DFT results

compound & system & theory & remark & reverse H/D kinetic isotope effect at 125 °C & reverse H/D kinetic isotope effect at 400 °C \\
\hline
SiO2 on Si0.75Ge0.25(110) strained to Si & Si dangling bond (backed by three Si, a centre of the Pb family) near the interface, 0.7 Å into the Si0.75Ge0.25 from interface 2, total charge 0, reaction: Si-H + H2O → Si-OH + H2 & r2SCAN + harmonic transition-state theory & one path at one site in one model; the bonds that change differ from those named; the products have a lower arrangement; only H's modes are counted, with one too many at the saddle; no tunnelling; not checked against measurements & 1.1 & 1.1 \\
a Ge dangling bond (backed by three Ge) near the interface of Al2O3 on Ge(001) & 0.7 Å into the Ge from interface 1, the upper (001) face of Ge against Al2O3, total charge 0, reaction: Ge-H → bare Ge + H on a nearby anion & r2SCAN + harmonic transition-state theory & one path at one site in one model; only H's modes are counted, with one too many at the saddle; no tunnelling; not checked against measurements & 3.5 & 1.9 \\
O₂Si≡Si• centre near the SiO₂/Si(111) interface & 1.4 Å into the amorphous SiO2 from interface 1, total charge +1, reaction: Si-H → bare Si + H in a nearby bond & r2SCAN + harmonic transition-state theory & one path at one site in one model; only H's modes are counted; no tunnelling; the same calculation in HSE06 missed its lab check & 2.5 & 1.8 \\
vacant oxygen site near the boundary between amorphous SiO₂ and the (2̄01) face of β-phase Ga₂O₃ & 5.1 Å into the amorphous SiO2 from interface 1, total charge 0, reaction: Si-Si + H2O → Si-OH + H-Si & r2SCAN + harmonic transition-state theory & one path at one site in one model; an end point may not be fully relaxed; the path dips below its end; only H's modes are counted, with one too many at the saddle; no tunnelling; not checked against measurements & 1.2 & 1.1 \\